First-principles data

Al_5 cluster on 1L-MoS2, lowest form found, unreacted with the surface by rev-vdW-DF2 (remark: the same calculation in r2SCAN+rVV10 missed its lab check; a larger cell may hold a lower, longer shape) => per-atom dissociation energy of the supported cluster into isolated adatoms 0.58 eV, energy cost of splitting off one atom as an isolated adatom 0.65 eV, E_form per atom (vs. bulk metal) 1.24 eV, energy released per atom on forming the adsorbed cluster from free gas-phase atoms (positive if exothermic) 2.10 eV, splitting energy into 3-atom + 2-atom adsorbed clusters 1.64 eV
Si(100)-(2×1), with one H on each dimer atom versus methylated amorphous SiO2 (a model of SiOCH), with 2.8 Si-CH3 and 1.4 OH per nm², initial uptake of Si2Cl6 after the inhibitor (dimethylamino)trimethylsilane (100 Pa; a full layer wherever it stays), precursor at 10 Pa by transition-state theory on HSE06-D3(BJ)//r2SCAN+rVV10 (no better than guessing on published processes) (remark: r2SCAN+rVV10 missed its lab check on sticking probabilities; first steps on ideal surfaces, not a film's selectivity; one patch of a glass that a learned potential made; the limits are for a further step that takes 1 s or no time; the slab may have a lower form; this approach missed its lab check on selectivity; uptake on SiOCH may be too low) => lower bound on log10 of the ratio of the uptake rate on H-terminated Si to that on SiOCH at 250 °C -2.7, lower bound on log10 of the ratio of the uptake rate on H-terminated Si to that on SiOCH at 400 °C -1.9, lower bound on log10 of the ratio of the uptake rate on H-terminated Si to that on SiOCH at 550 °C -1.3, upper bound of log₁₀ of the uptake rate on hydrogen-terminated silicon relative to SiOCH at 250 °C 0.4, upper bound of log₁₀ of the uptake rate on hydrogen-terminated silicon relative to SiOCH at 400 °C 0.5, upper bound of log₁₀ of the uptake rate on hydrogen-terminated silicon relative to SiOCH at 550 °C 0.6